Computed values

crystal & system & functional & remark & distance from S to Si (the 3 nearest Si) [Å] & stretching force constant between S and Si (the 3 nearest Si) [eV/Å²] \\
\hline
β-Si$_{3}$N$_{4}$ & S substitutional on N, 2c (on the threefold axis) N site, charge +1 & DFT-PBEsol & its small supercell probably lowers the symmetry & 2.10 & 11.9 \\